{"formula": "Ni7Zr2(001) surface", "sg": "No. 12", "case": "11.9 Å slab", "xc": "DFT (PBEsol)", "surface energy [J/m²]": 2.42}